Computed values

orthorhombic BaGd<sub>3</sub>Pt<sub>4</sub> (Pmmn, #59) was studied in BEEF-vdW, where its ΔH<sub>f</sub> equals -1.10 eV atom⁻¹.